Computed values

β-MoGe2
functional: r²SCAN
a: 3.319 Å
unit-cell parameter c: 8.191 Å
lab value: a = 3.31 Å (MoSi2 type, high-temperature phase)

RbNaS (P4/nmm, #129)
functional: HSE06
a: 4.704 Å
unit-cell parameter c: 7.588 Å
density: 2.780 g cm⁻³
nearest-neighbor distance averaged over all atoms: 3.005 Å
shortest interatomic contact: 2.823 Å
lab value: a = 4.696, c = 7.559 Å (PbFCl type)

ZrSn3Se8 (P-1, #2), point defect I_Se (site 1 of 4), 1 in 16
functional: r²SCAN+rVV10
a: 3.828 Å
unit-cell parameter b: 6.716 Å
unit-cell parameter c: 13.24 Å
⟨dNN⟩ (dopant site, 3-fold coordination): 3.044 Å
ΔV_atom/V_atom: 3.200 %

Au2Cu2SnBi (I4mm, #107), point defect Ag_Au (next to 1 Au, 4 Bi, 4 Cu and 1 Sn), 1 in 10
functional: PBEsol
energy of substitution: 0.34 eV

cubic Lu2Ge2O7
functional: PBEsol
energy at which optical absorption first reaches 10 per micrometre: 4.801 eV
optical reflectance for 589 nm light: 14.01 %
refractive index at 589 nm: 2.196
imaginary part of the refractive index at 589 nm: 0.000
refractive index at 193 nm: 2.845
imaginary part of the refractive index at 193 nm: 0.650

BaTiN2 (P4/nmm, #129), neutral point defect H_i, 32-atom cell, from the pure elements
functional: r²SCAN
defect formation energy: 0.81 eV

Hg4Ag2Pd3 (Fmm2)
functional: MACE-MPA-0 (machine-learned potential)
E_form: -0.06 eV atom⁻¹

Ca2ZnSn (P4/mmm)
functional: HSE06
electronic density of states near the Fermi level (within about 0.4 eV): 0.329 states/eV per atom